compound, space group, case, method, remark, result, lab value
Mo3S2Te4, P3m1, -, hybrid DFT (HSE06), doubtful: it includes the strain energy of another functional's geometry, formation energy from the elements -0.26 eV/atom, -
V2CrMo3Mn6, I4mm, pressurized to 3 GPa, DFT (r2SCAN), -, relative volume change -1.052 %, -
Mg6SiGe3, Imma, -, SevenNet-l3i5 (machine-learned potential), -, VRH shear modulus G 12.68 GPa; aggregate Young's modulus Y (VRH) 35.18 GPa; largest normal-mode wavenumber at the simulation cell's Brillouin-zone center 258.8 cm⁻¹; configurational energy (Amm2 ordering taken as zero) 0.778 meV/atom; Voigt-Reuss-Hill Poisson ratio ν_VRH 0.388; polycrystalline longitudinal sound velocity 4.604 km s⁻¹, -
Ti2AlSi2, Immm, -, DFT-PBEsol, -, formation energy from the elements -0.63 eV/atom, -
WCo2Zn, P4/mmm, -2.4% isotropic strain within the (001) plane, DFT (r2SCAN), doubtful, total energy per atom referenced to zero strain 13.07 meV/atom, -
Co3Ge2Te2, R-3m, -, DFT (LDA), -, calculated E_g 0.00 eV, -
NbCo8, I4/mmm, cell parameters taken from MnCo8, DFT (r2SCAN), -, magnetization M 1.30 Bohr magnetons per atom, -
potassium hexabromoplatinate(IV), P4/mnc, +0.75% isotropic strain within the (001) plane, HSE06@PBE, -, calculated E_g 2.35 eV, -
Co3Zn2Ge, P-3m1, -, optPBE-vdW, -, D(E) averaged from about 0.2 eV below to about 0.2 eV above E_F 0.444 states/eV per atom, -
chromium ditelluride, Pnnm, -, PBEsol+SOC, not the ground state, D(E) averaged from about 0.2 eV below to about 0.2 eV above E_F 0.543 states/eV per atom; largest single-site spin moment (m_max) 2.323 Bohr magnetons; maximum absolute site-resolved orbital moment m_orb 0.005 Bohr magnetons, -
Ti8Ge, I4/mmm, [110] axis strained uniaxially by -1%, MACE-MPA-0 (machine-learned potential), doubtful: it relaxed to a cell whose proportions differ from the given one's by over 8%, total energy per atom referenced to zero strain 0.321 meV/atom; tension-positive uniaxial stress -0.590 GPa, -
MnFe2Ni, P4/mmm, +0.8% biaxial strain in the (001) plane, OFR2, doubtful, D(E) averaged from about 0.2 eV below to about 0.2 eV above E_F 0.897 states/eV per atom; Fermi velocity averaged over the Fermi surface 3.391 10⁵ m/s; spin polarisation near the Fermi level 15.51 %; largest single-site spin moment (m_max) 2.146 Bohr magnetons, -
CoAsS3, C2/m, -, r²SCAN+rVV10, -, volume per atom 18.3 Å³ per atom, -
2H-tungsten disulfide, -, "+3.6% shear, axes [1-100] and [0001]", HSE06+D3, -, mean distance to the closest neighbouring atom 2.390 Å; shortest W–neighbor distance in the first coordination shell 2.390 Å; maximum first-shell bond length around tungsten 2.392 Å, -
CoIn3, P4_2/mnm, -, optPBE-vdW, "doubtful: the average over energy may be far from the value at the Fermi level itself, and can even change the other way", D(E) averaged from about 0.4 eV below to about 0.4 eV above E_F 0.458 states/eV per atom, -
V8Cr, I4/mmm, -, DFT-PBEsol, -, incompressibility 205 GPa, -
MnFeAu4Zn2, P4/mmm, -, DFT (r2SCAN), -, calculated E_g 0.00 eV, -
Ru4Si3Ge, R3, -, rSCAN, doubtful: it includes the strain energy of another functional's geometry, formation energy from the elements -0.53 eV/atom, -
L12 FePd3, Pm-3m, at 7.5 GPa, r²SCAN-L, -, magnetization M 1.07 Bohr magnetons per atom, "FePd3 (Cu3Au type (L1_2), Pm-3m) at ambient pressure: saturation moment per atom = 0.975 μB"
Sb6TeO12, R-3, -, DFT-PBEsol, -, "elastic stiffness constant C33 135.3 GPa; elastic stiffness constant C44 16.02 GPa; Voigt-Reuss-Hill Poisson ratio ν_VRH 0.296; polycrystalline longitudinal sound velocity 2.983 km s⁻¹; speed of sound (shear waves, polycrystal) 1.604 km s⁻¹; Debye temperature from elastic constants 213.0 K", -
ZrCrAl6, P4/mmm, -, PBEsol+DMFT, -, max. long-lived d moment (PM state) 1.834 Bohr magnetons; highest instantaneous on-site magnetic moment of the d electrons 2.595 Bohr magnetons, -
MgCdHg2Se4, R3m, "R3m ordering, 30% unlike pairs", hybrid DFT (HSE06), -, total energy minus that of the R3m configuration in which 20% of pairs are unlike 0.277 meV/atom, -
Ca2TeF2, P-3m1, -, vdW-DF2, -, conduction-band effective mass 0.48 m₀, -
Ti6O, P-31c, +1.2% isotropic strain within the (10-10) plane, SevenNet-0 (machine-learned potential), -, "total energy per atom referenced to zero strain 2.019 meV/atom; average in-plane normal stress (+ tensile, − compressive) 1.791 GPa", -